Computed values

r2SCAN run on cubic SnAlNi (#216) finished: elastic constant C44 = 57.28 GPa, Poisson's ratio (Hill average) = 0.292, longitudinal speed of sound in a polycrystal = 5.400 km/s, transverse speed of sound in a polycrystal = 2.928 km/s, elastic Debye temperature = 377.9 K
PBEsol+DMFT run on MgFe2O4 (Fd-3m) (remark: not the ground state) finished: largest lasting moment of a d shell in the paramagnet = 4.715 μB, largest instantaneous moment of a d shell = 4.741 μB
MS1 run on Zr3MoC4 (I4/mmm) finished: volume = 12.2 Å³/atom
SevenNet-l3i5 (machine-learned potential) run on monoclinic TaLi2O3 (#12), C2/m order finished: shear modulus (Hill average) = 43.83 GPa, Young's modulus (Hill average) = 110.5 GPa, Poisson's ratio (Hill average) = 0.261, longitudinal speed of sound in a polycrystal = 4.500 km/s, transverse speed of sound in a polycrystal = 2.561 km/s, elastic Debye temperature = 392.6 K
PBEsol run on monoclinic GaSb2Se (#12), started as P-1 finished: volume = 28.8 Å³/atom
PET-MAD-S 1.6 (machine-learned potential) run on tetragonal InLaCa2Si (#107) (remark: without LO-TO splitting) finished: highest zone-center phonon frequency = 315 cm-1
PBEsol run on MgVRh2 (Fm-3m) finished: formation energy = -0.38 eV/atom
r2SCAN run on tetragonal Ga2Al4IrCe (#123) finished: lattice constant a = 4.221 Å, lattice constant c = 8.201 Å, density = 6.589 g/cm³, mean distance to the nearest neighbour = 2.567 Å, shortest distance from Al to its first shell of neighbours = 2.515 Å, longest distance from Al to its first shell of neighbours = 2.984 Å
EAM (force field) run on tetragonal Ag3Pt (#139) finished: bulk modulus = 146 GPa
N12 run on BeZn3S3Se (Cm) finished: calculated band gap = 2.66 eV
GFN1-xTB (tight binding) run on 2H-tungsten disulfide (#194) (remark: doubtful: it relaxed to a cell whose proportions differ from the given one's by over 8%) finished: shear modulus (Hill average) = 36.85 GPa, Young's modulus (Hill average) = 92.58 GPa, elastic constant C11 = 204.7 GPa, elastic constant C12 = 39.99 GPa, elastic constant C13 = 15.18 GPa; vs measured: WS2 (P63/mmc): Young's modulus = 302.4 GPa (monolayer)
GAM run on tetragonal CoPbS2 (#129), spins alternating (100) planes (remark: doubtful: it includes the strain energy of another functional's geometry) finished: energy relative to the ferromagnetic start = 8.63 meV per Co atom